Task: estimate the DFT (PBE) result for orthorhombic AlMo (space group #65) (constrained to the TiMo lattice) (remark: doubtful).
Answer: density of states within about 0.2 eV of the Fermi energy 0.672 states/eV per atom